HSE06, with the vacuum from r2SCAN+rVV10 run on Ba₄ZnO₂N₂ (space group I4/mmm, no. 139), (1 1 0) surface finished: IP_HSE06 = 2.83 eV, electron affinity χ calculated with HSE06 = 1.49 eV
HSE06, with the vacuum from r2SCAN+rVV10 run on TlInCl₆ (space group C2, no. 5), (0 0 1) surface finished: IP_HSE06 = 8.91 eV, electron affinity χ calculated with HSE06 = 5.30 eV
HSE06, with the vacuum from r2SCAN+rVV10 run on CuPt-ordered Ga2AsP (space group R3m), (11-20) surface finished: IP_HSE06 = 5.42 eV, electron affinity χ calculated with HSE06 = 3.67 eV
HSE06, with the vacuum from r2SCAN+rVV10 run on zinc aluminum telluride (space group I4̄2m, no. 121), (0 0 1) surface finished: IP_HSE06 = 5.39 eV, hybrid-functional (HSE06) electron affinity at the most stable facet = 3.33 eV
HSE06, with the vacuum from r2SCAN+rVV10 run on Be₃Ga₇AlI₁₆ (space group P1, no. 1), (2 0 1̄) surface, against: Si finished: IP_HSE06 = 5.77 eV, electron affinity χ calculated with HSE06 = 2.90 eV
HSE06, with the vacuum from r2SCAN run on Ga₂AlI₅ (space group P2₁/c, no. 14), (0 1 0) surface, against: Si finished: IP_HSE06 = 6.30 eV, electron affinity χ calculated with HSE06 = 2.82 eV
HSE06, with the vacuum from r2SCAN+rVV10 run on CuAlSnSe4 (space group I-4), (001) surface, against: TiO2 finished: IP_HSE06 = 5.53 eV, electron affinity χ calculated with HSE06 = 3.93 eV
HSE06, with the vacuum from r2SCAN+rVV10 run on CuGaI₄ (space group I4̄, no. 82), (1 0 0) surface finished: IP_HSE06 = 6.49 eV, electron affinity χ calculated with HSE06 = 3.72 eV
HSE06, with the vacuum from r2SCAN+rVV10 run on cadmium metaarsenate (space group P3̄1m, no. 162), (101̄1) surface finished: IP_HSE06 = 9.26 eV, electron affinity χ calculated with HSE06 = 5.02 eV
HSE06, with the vacuum from r2SCAN+rVV10 run on PbZnF₆ (space group R3̄, no. 148), (011̄2) surface finished: IP_HSE06 = 11.55 eV, hybrid-functional (HSE06) electron affinity at the most stable facet = 7.42 eV
HSE06, with the vacuum from r2SCAN+rVV10 run on Pb₂TeI₂ (space group P3̄m1, no. 164), (0001) surface finished: IP_HSE06 = 6.14 eV, electron affinity χ calculated with HSE06 = 4.14 eV
HSE06, with the vacuum from r2SCAN+rVV10 run on CaPb(BO₃)₂ (space group R3̄, no. 148), (101̄4) surface finished: IP_HSE06 = 8.04 eV, hybrid-functional (HSE06) electron affinity at the most stable facet = 4.08 eV
HSE06, with the vacuum from r2SCAN+rVV10 run on ZnThTeO6 (space group P312), (11-20) surface finished: IP_HSE06 = 8.33 eV, electron affinity χ calculated with HSE06 = 3.57 eV
HSE06, with the vacuum from r2SCAN+rVV10 run on arsenic(III) iodide (space group R3̄, no. 148), (0001) surface finished: IP_HSE06 = 6.41 eV, hybrid-functional (HSE06) electron affinity at the most stable facet = 3.64 eV
HSE06, with the vacuum from r2SCAN+rVV10 run on LiBiMgCl6 (space group P312), (0001) surface, against: GaAs finished: IP_HSE06 = 8.26 eV, electron affinity χ calculated with HSE06 = 3.67 eV
HSE06, with the vacuum from r2SCAN+rVV10 run on Zn2HfTiN4 (space group Pmn21), (100) surface finished: IP_HSE06 = 4.74 eV, hybrid-functional (HSE06) electron affinity at the most stable facet = 2.27 eV